{"compound": "a shorted capacitor of polar (Pca21) Hf0.5Zr0.5O2 (001) between Hf-ended HfN(111) electrodes", "system": "8 cation planes thick, ordered alloy, rock-salt HfN strained to fit the film, abrupt single-domain model, polarization counted from cubic fluorite", "method": "r²SCAN+rVV10", "remark": "not checked against measurements; the film became distorted at an interface", "mean bulk cation–anion polar displacement along the out-of-plane direction [Å]": 0.29}
{"compound": "shorted KNbO₃-based FeCAP (P4mm phase, (001) orientation) with Al(001) electrodes", "system": "16 cation planes thick, ending in NbO2 below and KO above, fcc Al strained to fit the film, abrupt single-domain model, polarized away from the top interface", "method": "r²SCAN+rVV10", "remark": "not checked against measurements", "mean bulk cation–anion polar displacement along the out-of-plane direction [Å]": 0.14}
{"compound": "short-circuited metal-insulator-metal stack of hexagonal wurtzite AlN(0001) with VO₂-terminated SrVO₃(001) on both sides", "system": "8 cation planes thick, cubic perovskite SrVO3 strained to fit the film, abrupt single-domain model", "method": "r²SCAN+rVV10", "remark": "not checked against measurements", "mean bulk cation–anion polar displacement along the out-of-plane direction [Å]": 0.59}
{"compound": "wurtzite-type ZnO(0001) capacitor with N-terminated TaN(111) electrodes at zero bias", "system": "8 cation planes thick, rock-salt TaN strained to fit the film, abrupt single-domain model", "method": "r²SCAN+rVV10", "remark": "not checked against measurements", "mean bulk cation–anion polar displacement along the out-of-plane direction [Å]": 0.63}
{"compound": "short-circuited W(110)/Pca2_1-HfO₂(001)/W(110) heterostructure", "system": "4 cation planes thick, bcc W strained to fit the film, abrupt single-domain model, polarization counted from cubic fluorite", "method": "r²SCAN+rVV10", "remark": "not checked against measurements", "mean bulk cation–anion polar displacement along the out-of-plane direction [Å]": 0.29}
{"compound": "a shorted capacitor of polar (Pca21) ZrO2 (111) between N-ended VN(111) electrodes", "system": "6 cation planes thick, rock-salt VN strained to fit the film, abrupt single-domain model, polarization counted from cubic fluorite", "method": "r²SCAN+rVV10", "remark": "not checked against measurements", "mean bulk cation–anion polar displacement along the out-of-plane direction [Å]": 0.17}
{"compound": "MFM capacitor at 0 V (ferroelectric: Pca21 Hf₀.₅Zr₀.₅O₂ (111), both electrodes: Cu (111))", "system": "6 cation planes thick, ordered alloy, fcc Cu strained to fit the film, abrupt single-domain model, polarization counted from cubic fluorite", "method": "r²SCAN+rVV10", "remark": "not checked against measurements", "mean bulk cation–anion polar displacement along the out-of-plane direction [Å]": 0.17}
{"compound": "SrVO₃(001)/Pca2_1-ZrO₂(001)/SrVO₃(001) heterostructure in short circuit with VO₂ electrode termination at both interfaces", "system": "8 cation planes thick, cubic perovskite SrVO3 strained to fit the film, abrupt single-domain model, polarization counted from cubic fluorite", "method": "r²SCAN+rVV10", "remark": "not checked against measurements", "mean bulk cation–anion polar displacement along the out-of-plane direction [Å]": 0.29}
{"compound": "a shorted capacitor of tetragonal (P4mm) BaTiO3 (001) between Ir-ended IrAl(001) electrodes", "system": "16 cation planes thick, ending in TiO2 below and BaO above, CsCl-type IrAl strained to fit the film, abrupt single-domain model, polarized toward the top interface", "method": "r²SCAN+rVV10", "remark": "not checked against measurements", "mean bulk cation–anion polar displacement along the out-of-plane direction [Å]": 0.14}
{"compound": "a shorted capacitor of polar (Pca21) Hf0.5Zr0.5O2 (111) between V-ended VN(111) electrodes", "system": "6 cation planes thick, ordered alloy, rock-salt VN strained to fit the film, abrupt single-domain model, polarization counted from cubic fluorite", "method": "r²SCAN+rVV10", "remark": "not checked against measurements", "mean bulk cation–anion polar displacement along the out-of-plane direction [Å]": 0.17}
{"compound": "a shorted capacitor of polar (Pca21) ZrO2 (001) between N-ended MoN(0001) electrodes", "system": "8 cation planes thick, NiAs-type MoN strained to fit the film, abrupt single-domain model, polarization counted from cubic fluorite", "method": "r²SCAN+rVV10", "remark": "not checked against measurements", "mean bulk cation–anion polar displacement along the out-of-plane direction [Å]": 0.29}
{"compound": "t-BaTiO₃(001) (space group P4mm) between TiC(001) electrodes in short circuit", "system": "17 cation planes thick, ending in BaO, rock-salt TiC strained to fit the film, abrupt single-domain model", "method": "r²SCAN+rVV10", "remark": "not checked against measurements", "mean bulk cation–anion polar displacement along the out-of-plane direction [Å]": 0.14}